DFT results

NaTi2Cl6 in P-31m, No. 162 by DFT (r2SCAN) => unit-cell parameter a 6.242 Å, unit-cell parameter c 6.283 Å, density 2.596 g/cm3, average distance from each atom to its closest neighbor 2.509 Å
YCoIn in C2/m by vdW-DF-cx => N(E) within ~0.2 eV of E_F 0.923 states/eV per atom